Q: What does DFT (LDA) give for Ru2AsS in Pmm2?
A: The lattice parameter a is 2.853 angstrom, the length of lattice vector b is 3.514 angstrom, the c-axis length is 5.831 angstrom, the density is 8.778 g/cc, the average nearest-neighbor distance ⟨dNN⟩ is 2.374 angstrom and the min. Ru–1NN distance is 2.296 angstrom.

Q: What does DFT-PBEsol give for Hf2Ti2VN5 in #139 (at 4 GPa)?
A: The lattice parameter a is 3.049 angstrom, the c-axis length is 21.43 angstrom, the density is 9.564 g/cc, the average nearest-neighbor distance ⟨dNN⟩ is 2.067 angstrom, the min. Hf–1NN distance is 2.144 angstrom and the first-shell Hf bond distance (max.) is 2.304 angstrom.